With DFT-r2SCAN, we obtain for the (110) surface of La3AgO6 in P2/m (6.4 Å film) a calculated VBM–CBM gap of 1.59 eV. Calculations on a neutral C interstitial in Zr2FeSi2 in C2/m (30-atom cell, from the pure elements) with SevenNet-l3i5 (machine-learned potential) yield a defect formation energy of 0.92 eV. With DFT-r2SCAN, we obtain for a neutral Rh-site vacancy (5-fold site) in Ga₄PtRh₃Sr₂ in #115 (simulation box of 30 atoms) a density of states within about 0.4 eV of the Fermi energy of 0.424 states/eV per atom. With DFT-r2SCAN, we obtain for a neutral H interstitial in AlHgCsF₆ in #149 (simulation box of 27 atoms) a largest atomic shift in the host crystal of 1.151 Å. With DFT-r2SCAN, we obtain for substitutional Ge on the Sb site (site 2 of 3) in Ga₆P₂AsSb₃ in #156 (site fraction 1/9) an a-axis lattice constant of 4.087 Å, a lattice constant c of 20.30 Å, a ⟨d_NN⟩ (dopant site, 4-fold coordination) of 2.401 Å and a relative change in volume per atom of -1.849 %. With DD-r2SCANH, we obtain for Cs2RbK2LiBi2 in R3m a calculated VBM–CBM gap of 1.31 eV. Calculations on the (11-20) surface of Ba2Pd6GeAs in R-3m (13.3 Å film) with DFT-r2SCAN yield a density of states within about 0.2 eV of the Fermi energy of 0.283 states/eV per atom. Calculations on a neutral Sb-site vacancy in RhZr₆Sb₂ in #157 (simulation box of 27 atoms) with DFT-HSE06 yield a density of states within about 0.4 eV of the Fermi energy of 0.694 states/eV per atom.